Zn<sub>4</sub>NiS<sub>5</sub> (I-4, tetragonal); HSE06; maximum local moment m<sub>max</sub>: 1.61 Bohr magnetons; μ_0M_s: 0.00 T; ferromagnetic stabilization energy relative to the lowest competing magnetic order: -1 meV per magnetic atom
Co<sub>2</sub>VSn (Fm-3m, cubic); r²SCAN; maximum local moment m<sub>max</sub>: 1.20 Bohr magnetons; μ_0M_s: 0.66 T; magnitude of the spin polarization at the Fermi level: 100 %; ferromagnetic stabilization energy relative to the lowest competing magnetic order: 82 meV per magnetic atom [measured: saturation moment per atom = 0.302 μB (L2_1 Heusler)]
CrMn<sub>5</sub>RhIr<sub>5</sub>Pd (P4/mmm, tetragonal); r²SCAN; maximum local moment m<sub>max</sub>: 3.91 Bohr magnetons; μ_0M_s: 0.03 T; magnitude of the spin polarization at the Fermi level: 6 %
CoHPO<sub>3</sub>·H<sub>2</sub>O (P1, triclinic); r2SCAN+U+rVV10; maximum local moment m<sub>max</sub>: 2.53 Bohr magnetons; μ_0M_s: 0.00 T; ferromagnetic stabilization energy relative to the lowest competing magnetic order: -1 meV per magnetic atom
Fe2Mo3O12 (P21/c); r2SCAN+U; maximum local moment m<sub>max</sub>: 4.03 Bohr magnetons; μ_0M_s: 0.00 T; ferromagnetic stabilization energy relative to the lowest competing magnetic order: -7 meV per magnetic atom [measured: ordered moment = 4.34 μB (for Fe, neutron diffraction)]
Gd<sub>2</sub>Ti<sub>2</sub>O<sub>5</sub>S<sub>2</sub> (I4/mmm, tetragonal); r²SCAN; maximum local moment m<sub>max</sub>: 6.91 Bohr magnetons; μ_0M_s: 0.00 T; ferromagnetic stabilization energy relative to the lowest competing magnetic order: -2 meV per magnetic atom
Ni3Zr8N8S8 (R-3m); r²SCAN; maximum local moment m<sub>max</sub>: 1.22 Bohr magnetons; μ_0M_s: 0.12 T; magnitude of the spin polarization at the Fermi level: 70 %; ferromagnetic stabilization energy relative to the lowest competing magnetic order: 12.4 meV per magnetic atom
CrTi2O5 (Cmcm); r²SCAN; maximum local moment m<sub>max</sub>: 2.45 Bohr magnetons; μ_0M_s: 0.51 T; ferromagnetic stabilization energy relative to the lowest competing magnetic order: 15 meV per magnetic atom
Li<sub>4</sub>Ni<sub>9</sub>O<sub>11</sub> (R-3m, rhombohedral); r2SCAN+U+rVV10 (remark: the magnetic order is undecided); maximum local moment m<sub>max</sub>: 1.68 Bohr magnetons; μ_0M_s: 0.11 T; ferromagnetic stabilization energy relative to the lowest competing magnetic order: -85 meV per magnetic atom
LiNd<sub>3</sub>CuHf(SO<sub>4</sub>)<sub>4</sub>(TeO<sub>3</sub>)<sub>4</sub> (P1, triclinic); r2SCAN+U (remark: 4f moments left out; the magnetic order is undecided); maximum local moment m<sub>max</sub>: 0.73 Bohr magnetons
CaFeTiSb<sub>2</sub>(PO<sub>4</sub>)<sub>6</sub> (R3, rhombohedral); r2SCAN+U (remark: the magnetic order is undecided); maximum local moment m<sub>max</sub>: 3.45 Bohr magnetons; μ_0M_s: 0.10 T; ferromagnetic stabilization energy relative to the lowest competing magnetic order: 0.0 meV per magnetic atom
V2CH2 (C2/m); r²SCAN; maximum local moment m<sub>max</sub>: 0.60 Bohr magnetons; μ_0M_s: 0.00 T; magnitude of the spin polarization at the Fermi level: 0.00 %; ferromagnetic stabilization energy relative to the lowest competing magnetic order: -8.2 meV per magnetic atom
CaLaCe2Al3SiO12 (C2/c); r2SCAN+U (remark: the magnetic order is undecided); maximum local moment m<sub>max</sub>: 0.95 Bohr magnetons; μ_0M_s: 0.11 T; ferromagnetic stabilization energy relative to the lowest competing magnetic order: 0.0 meV per magnetic atom
Mn<sub>3</sub>(AsO<sub>4</sub>)<sub>2</sub> (P2<sub>1</sub>/c, monoclinic); r2SCAN+U (remark: the magnetic order is undecided); maximum local moment m<sub>max</sub>: 4.21 Bohr magnetons; μ_0M_s: 0.00 T; ferromagnetic stabilization energy relative to the lowest competing magnetic order: -9 meV per magnetic atom
KCa<sub>6</sub>O<sub>6</sub>(O<sub>2</sub>) (P2<sub>1</sub>/c, monoclinic); r2SCAN+U (remark: the magnetic order is undecided); maximum local moment m<sub>max</sub>: 0.32 Bohr magnetons; μ_0M_s: 0.05 T; magnitude of the spin polarization at the Fermi level: 70 %; ferromagnetic stabilization energy relative to the lowest competing magnetic order: 0.0 meV per magnetic atom
MnGa (Pnma); r²SCAN; maximum local moment m<sub>max</sub>: 3.48 Bohr magnetons; μ_0M_s: 0.00 T; magnitude of the spin polarization at the Fermi level: 0.00 %; ferromagnetic stabilization energy relative to the lowest competing magnetic order: -24 meV per magnetic atom [measured: MnGa (L1_0, P4/mmm): saturation magnetisation = 0.78 T]
Mn<sub>13</sub>Pt<sub>6</sub>Sb<sub>13</sub> (R3, rhombohedral); r²SCAN; maximum local moment m<sub>max</sub>: 4.17 Bohr magnetons; μ_0M_s: 0.90 T; magnitude of the spin polarization at the Fermi level: 51 %; ferromagnetic stabilization energy relative to the lowest competing magnetic order: 31 meV per magnetic atom
Gd<sub>8</sub>AgGa<sub>7</sub>O<sub>24</sub> (P2<sub>1</sub>/c, monoclinic); r²SCAN (remark: the magnetic order is undecided); maximum local moment m<sub>max</sub>: 6.86 Bohr magnetons
Lu<sub>3</sub>Pd<sub>2</sub> (I4/mmm, tetragonal); r2SCAN+rVV10; maximum local moment m<sub>max</sub>: 0.20 Bohr magnetons; μ_0M_s: 0.00 T; magnitude of the spin polarization at the Fermi level: 0.00 %
MnFe<sub>4</sub>Hg (P4/nmm, tetragonal); r²SCAN; maximum local moment m<sub>max</sub>: 3.71 Bohr magnetons; μ_0M_s: 2.02 T; magnitude of the spin polarization at the Fermi level: 52 %; ferromagnetic stabilization energy relative to the lowest competing magnetic order: 4 meV per magnetic atom
LaGdO<sub>3</sub> (Pnma, orthorhombic); r²SCAN (remark: the magnetic order is undecided); maximum local moment m<sub>max</sub>: 6.84 Bohr magnetons; μ_0M_s: 0.00 T; ferromagnetic stabilization energy relative to the lowest competing magnetic order: -1 meV per magnetic atom
SrNi<sub>2</sub> (P-3m1, trigonal); r2SCAN+rVV10 (remark: the magnetic order is undecided); maximum local moment m<sub>max</sub>: 0.43 Bohr magnetons; μ_0M_s: 0.09 T; magnitude of the spin polarization at the Fermi level: 33 %; ferromagnetic stabilization energy relative to the lowest competing magnetic order: 0.0 meV per magnetic atom
FeTa<sub>2</sub>O<sub>6</sub> (P4<sub>2</sub>/mnm, tetragonal); r2SCAN+rVV10; maximum local moment m<sub>max</sub>: 3.45 Bohr magnetons; μ_0M_s: 0.00 T; ferromagnetic stabilization energy relative to the lowest competing magnetic order: -3 meV per magnetic atom [measured: ordered moment = 4.08 μB (for Fe)]
Co<sub>4</sub>Ni<sub>16</sub>OsPt<sub>19</sub> (I4, tetragonal); r²SCAN; maximum local moment m<sub>max</sub>: 2.24 Bohr magnetons; μ_0M_s: 0.69 T; magnitude of the spin polarization at the Fermi level: 54 %; ferromagnetic stabilization energy relative to the lowest competing magnetic order: 36 meV per magnetic atom
NaYCrTcO<sub>6</sub> (P2<sub>1</sub>, monoclinic); HSE06 (remark: the magnetic order is undecided); maximum local moment m<sub>max</sub>: 2.33 Bohr magnetons; μ_0M_s: 0.11 T; ferromagnetic stabilization energy relative to the lowest competing magnetic order: -52 meV per magnetic atom
LuThMn<sub>18</sub>Co<sub>20</sub> (I4/m, tetragonal); r²SCAN; maximum local moment m<sub>max</sub>: 3.26 Bohr magnetons; μ_0M_s: 1.89 T; magnitude of the spin polarization at the Fermi level: 96 %; ferromagnetic stabilization energy relative to the lowest competing magnetic order: 43 meV per magnetic atom
CdTe<sub>3</sub> (P-3m1, trigonal); r2SCAN+D4 (remark: the magnetic order is undecided); maximum local moment m<sub>max</sub>: 0.36 Bohr magnetons; μ_0M_s: 0.00 T; magnitude of the spin polarization at the Fermi level: 0.00 %
layered LiFeO<sub>2</sub> (R-3m, rhombohedral); r2SCAN+U; maximum local moment m<sub>max</sub>: 4.01 Bohr magnetons; μ_0M_s: 0.00 T; ferromagnetic stabilization energy relative to the lowest competing magnetic order: -3 meV per magnetic atom [measured: LiFeO2 (tetragonal, I41/amd): ordered moment = 4.5 μB (for Fe, 77 K)]
CuMn<sub>2</sub>AlO<sub>6</sub> (Ibca, orthorhombic); r2SCAN+U; maximum local moment m<sub>max</sub>: 3.37 Bohr magnetons; μ_0M_s: 0.72 T; ferromagnetic stabilization energy relative to the lowest competing magnetic order: -34 meV per magnetic atom
LiBi<sub>7</sub>Ni<sub>3</sub>SeO<sub>24</sub> (P2, monoclinic); r2SCAN+U (remark: the magnetic order is undecided); maximum local moment m<sub>max</sub>: 1.68 Bohr magnetons; μ_0M_s: 0.00 T; ferromagnetic stabilization energy relative to the lowest competing magnetic order: -13 meV per magnetic atom
TlNiO3 (Pnma); r²SCAN; maximum local moment m<sub>max</sub>: 0.97 Bohr magnetons; μ_0M_s: 0.22 T; magnitude of the spin polarization at the Fermi level: 100 %; ferromagnetic stabilization energy relative to the lowest competing magnetic order: 15 meV per magnetic atom
Na<sub>2</sub>V<sub>2</sub>As<sub>2</sub>O (I4/mmm, tetragonal); r²SCAN; maximum local moment m<sub>max</sub>: 1.45 Bohr magnetons; μ_0M_s: 0.00 T; magnitude of the spin polarization at the Fermi level: 0.00 %; ferromagnetic stabilization energy relative to the lowest competing magnetic order: -14 meV per magnetic atom